Calculated properties

r2SCAN meta-GGA run on Pd2AgGa6 intermetallic [C2/m] finished: Im ε_inter at ħω = 3 eV = 16, Im ε_inter at ħω = 5 eV = 6.4
r2SCAN meta-GGA run on Ti2PS [R3m] finished: average net Bader charge per Ti atom = 1.49 e, average net Bader charge per P atom = -1.64 e, average net Bader charge per S atom = -1.33 e
r2SCAN meta-GGA run on calcium carbide Ca2C [P4/mmm] finished: average net Bader charge per C atom = -1.11 e
r²SCAN+U run on manganese oxide Mn2O3 [R-3] finished: electron effective mass m* = 1.70 mₑ
r2SCAN meta-GGA run on iron ruthenium iridium germanide FeRuIrGe [F-43m] finished: N(EF) including spin-orbit coupling = 0.55 per eV per atom
r2SCAN meta-GGA run on Ba3MgTaNbO9 [P3m1] finished: barium 5p occupation number per atom = 5.9, occupied Ba 5p band centre relative to the VBM = -10.29 eV, tantalum 5d occupation number per atom = 2.4, occupied Ta 5d band centre relative to the VBM = -3.20 eV, niobium 4d occupation number per atom = 2.6, occupied Nb 4d band centre relative to the VBM = -3.30 eV
r²SCAN+U run on scandium hafnium vanadium oxide Sc2HfVO6 [R3] finished: pressure derivative of the band gap = -16.1 meV/GPa, calculated ∂Eg/∂(ln V) = 2.91 eV, calculated rate of change of the minimum vertical gap with the natural logarithm of volume = 2.55 eV, d ln μ/d ln V of the magnetic moment μ = 0.17, bulk modulus of elasticity = 180 GPa
r²SCAN+rVV10 run on Ba2PoI2 [P-3m1] finished: E(VB) − E(VB−1) = 0.00 eV